Simulation summary

PBEsol+D3(BJ) predicts that RbNaH$_{2}$ (No. 123) has a cell volume per atom of 19.9 Å^3/atom. r2SCAN meta-GGA gives a sheet of GeIn2Te4 a vacuum work function of 5.32 eV. PBE0@PBE gives SnGeBi$_{4}$Te$_{8}$ (No. 8) (remark: doubtful: the step to a band edge, which was taken from another method's bands, may not hold here) a theoretical minimum direct band gap of 0.616 eV. DFT (PBE) gives a neutral O vacancy defect (site 8 of 8) in Mg$_{2}$CdZnO$_{4}$ (No. 1) (32-site supercell, all Δμ = 0 relative to the elemental phases) an E$_{form}$ of 4.51 eV. PBE+D3 predicts that a (10$\bar{1}$0)-oriented SiAl$_{2}$ surface (No. 164) (film thickness 22.2 Å) has a density of states within about 0.2 eV of the Fermi energy of 0.382 states/eV per atom. DFT (PBEsol) predicts that a neutral Si-on-C antisite (site 3 of 3) in silicon carbide (No. 5) (C-rich limit, 30-atom supercell) has an E$_{form}$ of -1.40 eV. DFT-LDA predicts that a (11$\bar{2}$0)-oriented Pb$_{2}$SSe surface (No. 166) (film thickness 4.3 Å) (remark: doubtful: it includes the strain energy of another functional's geometry) has an E$_{surf}$ of 0.35 J/m^2. DFT (PBE) gives a (010)-oriented B27 titanium monosilicide surface (film thickness 7.3 Å) a vacuum work function of 3.94 eV.